SevenNet-0 (machine-learned potential) run on FeRhPdNi in Pmmm, no. 47 (remark: doubtful: it relaxed to a cell whose proportions differ from the given one's by over 8%) finished: compression modulus = 164 GPa
r²SCAN run on barium-I finished: compression modulus = 9 GPa [observed: bulk modulus = 10.3 GPa (bcc, 298 K, annealed)]
GGA-PBEsol run on MgZnAl4O8 in F-43m, no. 216 finished: compression modulus = 197 GPa
PET-OMat-S (machine-learned potential) run on GeSi4C5 in I-4, no. 82 finished: compression modulus = 197 GPa